Q: What does r2SCAN meta-GGA give for tetragonal Sr-La-Pd compound SrLa2Pd2 (space group P4/mbm, tetragonal)?
A: The density of electronic states at εF is 0.80 per eV per atom.

Task: estimate the r2SCAN meta-GGA result for orthorhombic Pt2MnSi (platinum manganese silicide) (space group Cmcm, orthorhombic).
Answer: plasma energy 4.73 eV, Fermi velocity vF (rms) 7.54 ×10⁵ m/s, resistivity–mean free path product (ρλ) 17.4 ×10⁻¹⁶ Ω m², smallest principal plasma frequency 3.82 eV, ħω_p (max) 5.70 eV and ρλ along the most favorable axis 11.8 ×10⁻¹⁶ Ω m²

Task: estimate the r2SCAN meta-GGA result for orthorhombic Ba-In-Sn compound BaInSn (space group Imm2, orthorhombic).
Answer: nearest-neighbour In–Sn distance 2.90 Å and nearest-neighbour Ba–In distance 3.50 Å

Task: estimate the r2SCAN meta-GGA result for Nb3Al3C (space group Fd-3m).
Answer: CIE L* 77, color coordinate a* -1, CIE 1976 b* coordinate 4 and C* 4

Q: What does r2SCAN meta-GGA give for tetragonal Sc-Ni-In compound ScNiIn2 (space group I4/mmm, tetragonal)?
A: The ρ × λ (worst axis) is 12.5 ×10⁻¹⁶ Ω m².

Q: What does r2SCAN meta-GGA give for CaCoGe3 (space group I4mm)?
A: The electron occupation of the 3d subshell per cobalt atom is 8.1, the mean energy of the filled cobalt 3d states measured from the Fermi level is -1.71 eV, the electron occupation of the 4s subshell per germanium atom is 1.5, the mean energy of the filled germanium 4s states measured from the Fermi level is -8.39 eV, the electron occupation of the 4p subshell per germanium atom is 2.9 and the mean energy of the filled germanium 4p states measured from the Fermi level is -3.31 eV.

Q: What does r2SCAN meta-GGA give for Ca2MgIr2Al (space group Ibam)?
A: The unsigned quadrupole coupling constant (QCC) of Mg is 1.38 MHz, the highest NQR transition frequency for Mg is 0.375 MHz, the zz component of the Al electric-field-gradient tensor in its principal axis system is -0.63 ×10²¹ V/m², the (Vxx − Vyy)/Vzz at the Al site is 0.47, the unsigned quadrupole coupling constant (QCC) of Al is 2.23 MHz and the highest NQR transition frequency for Al is 0.643 MHz.

Q: What does r2SCAN meta-GGA give for hexagonal Sc2MoB6 (scandium molybdenum boride) (space group P6/mmm, hexagonal)?
A: The elastic constant C11 is 596 GPa, the elastic constant C12 is 43.6 GPa, the elastic constant C13 is 116 GPa, the elastic constant C33 is 388 GPa and the elastic constant C44 is 236 GPa.

Task: estimate the r2SCAN+U+rVV10 result for monoclinic K2MoBr5Cl (space group C2, monoclinic).
Answer: mean Mo spin magnetic moment including the spin polarization it induces 2 Bohr magnetons

Task: estimate the r2SCAN+rVV10 result for monoclinic C13H16O4S (space group P21, monoclinic).
Answer: ⟨q_Bader⟩(C) 0.10 e, ⟨q_Bader⟩(H) 0.07 e, ⟨q_Bader⟩(O) -1.26 e and ⟨q_Bader⟩(S) 2.63 e

Q: What does r2SCAN+rVV10 give for rhombohedral Ca-Ir-Zn compound Ca2IrZn (space group R3m, rhombohedral)?
A: The density of electronic states at εF is 0.65 per eV per atom.

Task: estimate the r2SCAN meta-GGA result for orthorhombic Zr-Rh-Pd compound Zr2RhPd (space group Amm2, orthorhombic).
Answer: ⟨q_Bader⟩(Zr) 1.60 e, ⟨q_Bader⟩(Rh) -1.66 e and ⟨q_Bader⟩(Pd) -1.55 e